Simulation summary

HfLi2Na2O4 (C2/m) by GGA-PBEsol (remark: doubtful) => reciprocal of the direction-averaged inverse hole effective mass 1.345 m0